Simulation summary

When Er<sub>3</sub>CoSi<sub>3</sub> (space group C2/m) is calculated with r2SCAN meta-GGA, the shear modulus of elasticity is 72.8 GPa, the Young's modulus of elasticity is 177 GPa, the ν is 0.22, the mass per unit volume is 8.07 g/cc, the incompressibility K is 104 GPa and the universal anisotropy index A^U is 0.09.
We ran r2SCAN meta-GGA on ScPdAgIn (space group F-43m) and found that its shear modulus of elasticity is 34.3 GPa, its Young's modulus of elasticity is 93.4 GPa, its ν is 0.36, its mass per unit volume is 8.51 g/cc, its incompressibility K is 113 GPa and its universal anisotropy index A^U is 3.1.
We ran r2SCAN+rVV10 on BaCuAs (space group P-6m2) and found that its shear modulus of elasticity is 39.2 GPa, its Young's modulus of elasticity is 96.6 GPa, its ν is 0.23, its mass per unit volume is 6.21 g/cc, its incompressibility K is 59.6 GPa and its universal anisotropy index A^U is 0.13.
We ran r2SCAN+rVV10 on Ba<sub>4</sub>Te<sub>3</sub>F<sub>2</sub> (space group C2/m) and found that its shear modulus of elasticity is 17.0 GPa, its Young's modulus of elasticity is 44.1 GPa, its ν is 0.29, its mass per unit volume is 5.33 g/cc, its incompressibility K is 35.0 GPa and its universal anisotropy index A^U is 0.81.
We ran r2SCAN+rVV10 on Mg5Te4Se (space group P3m1) and found that its shear modulus of elasticity is 13.2 GPa, its Young's modulus of elasticity is 35.8 GPa, its ν is 0.35, its mass per unit volume is 3.71 g/cc, its incompressibility K is 40.1 GPa and its universal anisotropy index A^U is 0.14.
We ran r2SCAN meta-GGA on La<sub>2</sub>CoIn<sub>8</sub> (space group P4/mmm) and found that its shear modulus of elasticity is 34.9 GPa, its Young's modulus of elasticity is 87.4 GPa, its ν is 0.25, its mass per unit volume is 7.62 g/cc, its incompressibility K is 59.0 GPa and its universal anisotropy index A^U is 0.06.
We ran r2SCAN meta-GGA on Hf3Ni2RhGa3 (space group P-62m) and found that its shear modulus of elasticity is 76.8 GPa, its Young's modulus of elasticity is 200 GPa, its ν is 0.30, its mass per unit volume is 11.4 g/cc, its incompressibility K is 165 GPa and its universal anisotropy index A^U is 0.67.
We ran r2SCAN+rVV10 on ordered Hf<sub>0.25</sub>Zr<sub>0.75</sub>Se<sub>2</sub> (space group R-3m) and found that its shear modulus of elasticity is 17.1 GPa, its Young's modulus of elasticity is 43.8 GPa, its ν is 0.28, its mass per unit volume is 5.72 g/cc, its incompressibility K is 26.7 GPa and its universal anisotropy index A^U is 10.
We ran r2SCAN meta-GGA on Pd6AuZn2 (space group P42/mnm) and found that its shear modulus of elasticity is 43.7 GPa, its Young's modulus of elasticity is 121 GPa, its ν is 0.38, its mass per unit volume is 12 g/cc, its incompressibility K is 168 GPa and its universal anisotropy index A^U is 2.0.
We ran r2SCAN+U on Ba2Mn2PO3F7 (space group P21/c) and found that its shear modulus of elasticity is 23.3 GPa, its Young's modulus of elasticity is 61.7 GPa, its ν is 0.32, its mass per unit volume is 4.43 g/cc, its incompressibility K is 55.8 GPa and its universal anisotropy index A^U is 0.40.
When Zr4PdZn3 (space group P4/mmm) is calculated with r2SCAN meta-GGA, the shear modulus of elasticity is 39.3 GPa, the Young's modulus of elasticity is 106 GPa, the ν is 0.35, the mass per unit volume is 7.54 g/cc, the incompressibility K is 121 GPa and the universal anisotropy index A^U is 1.4.
When Ba<sub>2</sub>Pt<sub>6</sub>GaGe (space group R-3m) is calculated with r2SCAN meta-GGA, the shear modulus of elasticity is 28.6 GPa, the Young's modulus of elasticity is 79.0 GPa, the ν is 0.38, the mass per unit volume is 12.1 g/cc, the incompressibility K is 112 GPa and the universal anisotropy index A^U is 1.9.
We ran r2SCAN meta-GGA on Sr<sub>2</sub>InNbO<sub>6</sub> (space group C2/m) and found that its shear modulus of elasticity is 70.1 GPa, its Young's modulus of elasticity is 183 GPa, its ν is 0.31, its mass per unit volume is 5.91 g/cc, its incompressibility K is 158 GPa and its universal anisotropy index A^U is 0.26.
We ran r2SCAN+rVV10 on C<sub>15</sub>H<sub>23</sub>NO (space group C2) and found that its shear modulus of elasticity is 5.5 GPa, its Young's modulus of elasticity is 14.0 GPa, its ν is 0.27, its mass per unit volume is 1.16 g/cc, its incompressibility K is 10.2 GPa and its universal anisotropy index A^U is 0.25.
Experiment gives Tl4V2O7 (phase not stated) a density of 8.21 g/cm³ (292 K). We ran r2SCAN meta-GGA on Tl<sub>4</sub>V<sub>2</sub>O<sub>7</sub> (space group P-3m1) and found that its shear modulus of elasticity is 14.3 GPa, its Young's modulus of elasticity is 38.0 GPa, its ν is 0.33, its mass per unit volume is 7.21 g/cc, its incompressibility K is 36.6 GPa and its universal anisotropy index A^U is 0.56.
Experiment gives Gd2Si2O7 (phase not stated) a density of 5.34 g/cm³. When Gd2Si2O7 (space group Pnma) is calculated with r2SCAN meta-GGA, the shear modulus of elasticity is 61.2 GPa, the Young's modulus of elasticity is 156 GPa, the ν is 0.28, the mass per unit volume is 5.51 g/cc, the incompressibility K is 115 GPa and the universal anisotropy index A^U is 0.62.